DFT results

r²SCAN+D3(BJ) gives ZrHfS₄ [P2/m] a ΔE_mix vs. R-3m HfS₂ and R-3m ZrS₂ of 0.994 meV atom⁻¹.